Task: estimate the LAK result for the V_O[0] defect (site 5 of 10) in kyanite (Al2SiO5) in P-1, triclinic (vs. pure elements, 32 atoms/cell) (remark: doubtful: it includes the strain energy of another functional's geometry).
Answer: formation energy 7.42 eV

Task: estimate the DFT (r2SCAN) result for a neutral V vacancy in tetragonal scheelite BiVO4 in I41/a (24-atom cell, from the pure elements).
Answer: formation energy 14.98 eV

Task: estimate the rev-vdW-DF2 result for the Cu_i[0] defect in tungstenite (WS2) in P6_3/mmc, hexagonal (24-atom supercell, W-rich conditions).
Answer: formation energy 1.76 eV

Task: estimate the PET-OMat-S (machine-learned potential) result for the V_Cl[0] defect (site 2 of 2) in Na4K4AsPCl2 in Pm, monoclinic (vs. pure elements, 24 atoms/cell).
Answer: formation energy 4.16 eV

Task: estimate the PBEsol+D3 result for the V_O[0] defect (4-fold site) in AlInO3 in R32, rhombohedral (vs. pure elements, 40 atoms/cell) (remark: doubtful: it includes the strain energy of another functional's geometry).
Answer: formation energy 3.71 eV

Task: estimate the MACE-MPA-0 (machine-learned potential) result for the O_i[0] defect in AlIn2N3 in P3m1, trigonal (vs. pure elements, 24 atoms/cell).
Answer: formation energy -0.57 eV

Task: estimate the DFT-PBEsol result for the Ga_As[0] defect in GaAs in R-3m, rhombohedral (28-atom supercell, As-rich conditions).
Answer: formation energy 1.63 eV

Q: What does DFT (LDA) give for a neutral H interstitial in Pd in Fm-3m (27-atom cell, from the pure elements) (remark: doubtful: it includes the strain energy of another functional's geometry)?
A: The formation energy is -0.83 eV.

Q: What does optB88-vdW give for the W_Mo[0] defect (site 1 of 3) in ordered W0.25Mo0.75S2 in Pmm2, orthorhombic (vs. pure elements, 24 atoms/cell) (remark: doubtful: it includes the strain energy of another functional's geometry)?
A: The formation energy is 0.11 eV.

Q: What does DFT (r2SCAN) give for the V_Si[0] defect in rutile-type SiO2 (in-plane strain: -3.6% biaxial, plane: (001), cell size: 24 atoms, μ_Si at the Si-rich limit) (remark: doubtful: it includes the strain energy of another functional's geometry)?
A: The formation energy is 14.94 eV.

Q: What does DFT-PBEsol give for a neutral N vacancy (next to 6 Ti) in Ti2InN3 in P-3m1 (24-atom cell, from the pure elements)?
A: The formation energy is 3.96 eV.

Q: What does rev-vdW-DF2 give for the Zr_Hf[0] defect in ZrHf2Se6 in C2/m, monoclinic (vs. pure elements, 27 atoms/cell) (remark: doubtful: it includes the strain energy of another functional's geometry)?
A: The formation energy is -0.06 eV.

Task: estimate the PET-OMat-S (machine-learned potential) result for the V_Co[0] defect (12-fold site) in Co21Mn2B6 in Fm-3m, cubic (vs. pure elements, 29 atoms/cell).
Answer: formation energy 1.00 eV

Q: What does DFT-PBE give for the P_As[0] defect in ordered NbAs0.5P0.5 in Imm2, orthorhombic (+2% biaxial strain in the (001) plane ({001} in the parent tetragonal cell), 36-atom supercell, referenced to the pure elements)?
A: The formation energy is -0.57 eV.

Task: estimate the RPBE result for the Ga_Al[0] defect (site 1 of 2) in ordered Ga0.2Al0.8Sb in Imm2, orthorhombic (vs. pure elements, 30 atoms/cell) (remark: doubtful: it includes the strain energy of another functional's geometry).
Answer: formation energy 0.04 eV

Task: estimate the DFT-PBEsol result for a neutral N vacancy (site 1 of 6) in Ta5NbN6 in Pm (24-atom cell, from the pure elements).
Answer: formation energy 3.53 eV